Simulation summary

gray antimony (Sb) by optB88-vdW → calculated band gap 0.0 eV; vs expt.: Sb (amorphous): band gap = 0.1 eV
YSc5In2N8 in R3m, rhombohedral, C incorporated on the N sublattice (C(N)) (site 7 of 8), site fraction 1/24 by PBE → substitution energy E_sub 3.2 eV
Co, (111) thin film, slab thickness of about 8 Å by PBE → net spin moment 1.7 Bohr magnetons per atom
KLaTi2O6 in P4/mmm, tetragonal, neutral Ti vacancy (V(Ti)), 40-atom cell, chemical potentials of the pure elements by PET-OMat-S (machine-learned potential) → defect formation energy 14.1 eV
AuAg9InBi in Amm2 by PET-MAD-S 1.6 (machine-learned potential) → enthalpy of formation 0.0 eV atom⁻¹
LuNbSe6 in Pm, sheet, 1 layer by PET-MAD-S 1.6 (machine-learned potential) (remark: doubtful: it includes the strain energy of another functional's geometry) → enthalpy of formation -0.9 eV atom⁻¹
Ti2NbCN2 in Immm, (001) surface, 9.1 Å film by PBEsol → surface formation energy 2.7 J/m^2
3R-WS2, nanosheet, thickness of 2 layers by r²SCAN+D3(BJ) (remark: doubtful) → electron affinity χ 4.0 eV
IrCo3Si4 in R3, rhombohedral, neutral Si vacancy (V(Si)) (next to 6 Co, 1 Ir and 6 Si), 32-atom host supercell by PBEsol (remark: doubtful: the moment doesn't fit the electron count, so bands are partly filled on this k-mesh) → total magnetization of the cell 2.523 μ_B, largest single-site spin moment (m_max) 0.293 μ_B
Ca3AgAu2PSb2 in Pm, monoclinic by PBEsol → volume per atom 22 Å³/atom
ordered In0.5Ga0.5Se in P63mc, hexagonal by PET-OMAD-S+D3(BJ) (machine-learned potential) → elastic stiffness coefficient c44 8.68 GPa, Hill-averaged Poisson ratio 0.297
NiSbS in P213, (001) surface, 8.8 Å film by PBEsol → electronic density of states near the Fermi level (within about 0.2 eV) 0.444 states/eV per atom